First-principles data

We ran r2SCAN molecular dynamics on the Te primary knock-on atom (PKA) in Sb2Te3 (tetradymite, 3 Sb neighbours, 140 atoms, 0 K, r2SCAN+rVV10 lattice, kick ~3° from a bond line, directed away from the bonded atom, 86° off the nearest bond, θ = 122° from c, impact parameter 1.2 Å at the Te atom 3.7 Å downstream, one simulation after a 11.9 eV kick) and found that its primary knock-on atom (PKA) kinetic energy Ek at a simulation time of 885.47 fs is 0.15 eV.
When a recoiling O atom in HfO2 (monoclinic baddeleyite structure, axes a < b < c, β = 99°, bonded to 3 Hf, 192-atom cell at 0 K, kicked about 3° off [100], 34° from pointing at a bonded neighbour, on a line that passes 1.1 Å from the O atom 2.8 Å ahead, one trajectory after a recoil of 27.1 eV) is calculated with r2SCAN molecular dynamics, the primary knock-on atom (PKA) kinetic energy Ek at a simulation time of 27.69 fs is 7.08 eV, the primary knock-on atom (PKA) kinetic energy Ek at a simulation time of 42.15 fs is 1.53 eV, the primary knock-on atom (PKA) kinetic energy Ek at a simulation time of 62.41 fs is 0.86 eV, the primary knock-on atom (PKA) kinetic energy Ek at a simulation time of 93.14 fs is 0.52 eV, the primary knock-on atom (PKA) kinetic energy Ek at a simulation time of 138.98 fs is 0.87 eV and the primary knock-on atom (PKA) kinetic energy Ek at a simulation time of 208.72 fs is 0.05 eV.
When the N primary knock-on atom (PKA) in GaN [P63mc, No. 186] (wurtzite, PKA bonded to 4 Ga, 192-atom supercell at 0 K, recoil direction [-0.79 -0.21 1 -0.34], 40° from the direction to a bonded neighbor, impact parameter 1.2 Å with the Ga atom 1.5 Å ahead, single trajectory at a PKA energy of 42.8 eV) is calculated with r2SCAN molecular dynamics, the primary knock-on atom (PKA) kinetic energy Ek at a simulation time of 25.83 fs is 0.84 eV, the primary knock-on atom (PKA) kinetic energy Ek at a simulation time of 39.42 fs is 2.71 eV, the primary knock-on atom (PKA) kinetic energy Ek at a simulation time of 58.09 fs is 2.00 eV, the primary knock-on atom (PKA) kinetic energy Ek at a simulation time of 87.38 fs is 0.90 eV, the primary knock-on atom (PKA) kinetic energy Ek at a simulation time of 129.49 fs is 0.51 eV and the primary knock-on atom (PKA) kinetic energy Ek at a simulation time of 195.67 fs is 2.07 eV.
We ran r2SCAN molecular dynamics on a recoiling Ga atom in InGaAs2 (CuAu-ordered zinc blende structure, bonded to 4 As, 144-atom cell at 0 K, kicked along [0.32 -1 -0.62], 23° from pointing at a bonded neighbour, on a line that passes 1.0 Å from the As atom 2.3 Å ahead, one trajectory after a recoil of 24.8 eV) and found that its primary knock-on atom (PKA) kinetic energy Ek at a simulation time of 654.65 fs is 0.21 eV, its primary knock-on atom (PKA) kinetic energy Ek at a simulation time of 982.46 fs is 0.19 eV and its primary knock-on atom (PKA) kinetic energy Ek at a simulation time of 1469.96 fs is 0.06 eV.
When a recoiling In atom in InP [F-43m] (bonded to 4 P, 144-atom cell at 0 K, kicked about 3° off [111], 3° from pointing at a bonded neighbour, on a line that passes 0.1 Å from the P atom 2.5 Å ahead, one trajectory after a recoil of 11.9 eV) is calculated with r2SCAN molecular dynamics, the primary knock-on atom (PKA) kinetic energy Ek at a simulation time of 834.96 fs is 0.02 eV.
We ran r2SCAN molecular dynamics on the Sb primary knock-on atom (PKA) in AlSb [F-43m, No. 216] (single 13.1 eV recoil event, 4 Al nearest neighbours, 144-atom supercell at 0 K, initial velocity ~3° from [100] and 52° from the vector to one of those neighbours, aimed to miss the Al atom 4.7 Å ahead by 2.0 Å) and found that its primary knock-on atom (PKA) kinetic energy Ek at a simulation time of 76.56 fs is 4.34 eV, its primary knock-on atom (PKA) kinetic energy Ek at a simulation time of 114.23 fs is 1.52 eV, its primary knock-on atom (PKA) kinetic energy Ek at a simulation time of 172.66 fs is 0.12 eV, its primary knock-on atom (PKA) kinetic energy Ek at a simulation time of 255.45 fs is 0.23 eV, its primary knock-on atom (PKA) kinetic energy Ek at a simulation time of 382.06 fs is 0.01 eV and its primary knock-on atom (PKA) kinetic energy Ek at a simulation time of 576.85 fs is 0.04 eV.
When a recoiling W atom in WS2 (2H polytype, bonded to 6 S, 150-atom cell at 0 K, at r2SCAN+rVV10's lattice, kicked along [1 -0.71 -0.29 -0.73], 24° from pointing at a bonded neighbour, on a line that passes 1.0 Å from the S atom 2.2 Å ahead, one trajectory after a recoil of 18.8 eV) is calculated with r2SCAN molecular dynamics, the primary knock-on atom (PKA) kinetic energy Ek at a simulation time of 93.7 fs is 2.05 eV, the primary knock-on atom (PKA) kinetic energy Ek at a simulation time of 143.96 fs is 0.84 eV, the primary knock-on atom (PKA) kinetic energy Ek at a simulation time of 209.13 fs is 0.77 eV, the primary knock-on atom (PKA) kinetic energy Ek at a simulation time of 313.54 fs is 0.23 eV, the primary knock-on atom (PKA) kinetic energy Ek at a simulation time of 471.11 fs is 0.46 eV and the primary knock-on atom (PKA) kinetic energy Ek at a simulation time of 704.22 fs is 0.08 eV.
When the O primary knock-on atom (PKA) in InGaZnO4 (layered, Ga/Zn-ordered structure, axes b < a < c, bonded to 2 Ga and 2 Zn, 182-atom cell at 0 K, kicked about 3° off [010], 33° from pointing at a bonded neighbour, on a line that passes 0.2 Å from the O atom 3.3 Å ahead, one trajectory after a recoil of 17.2 eV) is calculated with r2SCAN molecular dynamics (remark: may be off, as a trajectory didn't conserve energy well), the primary knock-on atom (PKA) kinetic energy Ek at a simulation time of 28.59 fs is 2.20 eV, the primary knock-on atom (PKA) kinetic energy Ek at a simulation time of 41.48 fs is 0.12 eV, the primary knock-on atom (PKA) kinetic energy Ek at a simulation time of 63.89 fs is 0.15 eV, the primary knock-on atom (PKA) kinetic energy Ek at a simulation time of 93.38 fs is 0.56 eV, the primary knock-on atom (PKA) kinetic energy Ek at a simulation time of 138.98 fs is 0.21 eV and the primary knock-on atom (PKA) kinetic energy Ek at a simulation time of 209.51 fs is 0.09 eV.
We ran r2SCAN molecular dynamics on a recoiling Se atom in WSe2 (2H polytype, bonded to 3 W, 150-atom cell at 0 K, at r2SCAN+rVV10's lattice, kicked about 3° off [0001], 47° from pointing at a bonded neighbour, on a line that passes 0.2 Å from the Se atom 3.3 Å ahead, one trajectory after a recoil of 42.8 eV) and found that its primary knock-on atom (PKA) kinetic energy Ek at a simulation time of 5.55 fs is 39.68 eV, its primary knock-on atom (PKA) kinetic energy Ek at a simulation time of 9.05 fs is 34.36 eV, its primary knock-on atom (PKA) kinetic energy Ek at a simulation time of 12.86 fs is 27.21 eV, its primary knock-on atom (PKA) kinetic energy Ek at a simulation time of 18.88 fs is 15.70 eV, its primary knock-on atom (PKA) kinetic energy Ek at a simulation time of 27.62 fs is 1.76 eV and its primary knock-on atom (PKA) kinetic energy Ek at a simulation time of 41.89 fs is 0.48 eV.
When a recoiling Si atom in Si2N2O (sinoite structure, axes c < b < a, bonded to 3 N and 1 O, 200-atom cell at 0 K, kicked about 3° off [-100], 15° from pointing at a bonded neighbour, on a line that passes 0.2 Å from the Si atom 3.1 Å ahead, one trajectory after a recoil of 27.1 eV) is calculated with r2SCAN molecular dynamics, the primary knock-on atom (PKA) kinetic energy Ek at a simulation time of 3.3 fs is 19.71 eV, the primary knock-on atom (PKA) kinetic energy Ek at a simulation time of 4.98 fs is 10.67 eV, the primary knock-on atom (PKA) kinetic energy Ek at a simulation time of 7.77 fs is 3.61 eV, the primary knock-on atom (PKA) kinetic energy Ek at a simulation time of 11.31 fs is 2.15 eV, the primary knock-on atom (PKA) kinetic energy Ek at a simulation time of 16.22 fs is 1.30 eV and the primary knock-on atom (PKA) kinetic energy Ek at a simulation time of 24.4 fs is 0.64 eV.